Simulation summary

We ran DFT (r2SCAN) on CaLaAgSe3 in P21/m (remark: doubtful) and found that its hole effective mass (harmonic mean over directions) is 0.909 mₑ.
We ran HSE06@PBE on Ge₆SSe₂Te₃ in C2/m, #12 and found that its calculated minimum direct band gap is 0.546 eV.
We ran MS-B86bl on Pt₂Ni₃CoAl₆ in Amm2, #38 and found that its calculated VBM–CBM gap is 0.00 eV.
We ran SevenNet-l3i5 (machine-learned potential) on AuTaS₃ in Cmcm, #63 (pressure: 12 GPa) and found that its atomic volume is 16.9 Å3/atom.
When SiP₂O₆F₂ in P3̄, #147 (+1.5% (0001) biaxial strain) is calculated with PBE0, the calculated VBM–CBM gap is 9.20 eV.
We ran DFT (PBEsol) on Pd₂CuGe in Fm3̄m, #225 and found that its calculated VBM–CBM gap is 0.00 eV.
We ran DFT (r2SCAN) on Ba2WInO6 in Fm-3m and found that its Poisson's ratio (Hill) is 0.302, its speed of sound (longitudinal, polycrystalline) is 5.770 km/s, its shear sound speed (polycrystalline) is 3.075 km/s and its θD from the mean sound velocity is 422.7 K.
As measured, PtS2 (P-3m1) has a band gap of 0.95 eV (layer-type structure). When 1T-platinum disulfide is calculated with GFN1-xTB (tight binding) (remark: doubtful: it relaxed to a cell whose proportions differ from the given one's by over 8%), the calculated VBM–CBM gap is 0.00 eV.
We ran DFT (PBEsol) on ordered LaCd₀.₅Zn₀.₅AsO in P4̄m2, #115 and found that its min. optical phonon freq. at Γ (imag. as negative) is 54.47 1/cm.
We ran hybrid DFT (HSE06) on MoCr₄Mg in F4̄3m, #216 and found that its atomic volume is 12.8 Å3/atom.
We ran DFT (r2SCAN) on Cu₂HgSiSSe₃ in Cm, #8 and found that its atomic volume is 21.7 Å3/atom.
We ran SG4 on BeHg3Se2Te2 in Pmm2 and found that its formation enthalpy is -0.18 eV/atom.
We ran BEEF-vdW on CoCuAl₂ in P4/mmm, #123 (keeping the RuCuAl₂ lattice) (remark: without LO-TO splitting) and found that its highest optical phonon frequency at Γ is 366 1/cm.
We ran DFT (r2SCAN) on Ag₃InSnBi in R3, #146 (under +3% shear between [0001] and [11̄00]) (remark: doubtful: the cells may differ in a second way, such as a distortion that only some of them made, so their differences needn't come from the stated change) and found that its E_strain is -0.644 meV per atom and its τ is -0.018 GPa.
We ran r2SCAN-L on Hf₃Mn₃Ru₄Ir₂ in P4/mmm, #123 (remark: doubtful: it includes the strain energy of another functional's geometry) and found that its formation enthalpy is -0.55 eV/atom.
We ran PBEsol+DMFT on Rh5GaP in P4/mmm and found that its long-time d-shell moment in the paramagnet (maximum over sites) is 0.122 μB, its max. instantaneous d moment is 1.249 μB and its m*/m_band is 1.164.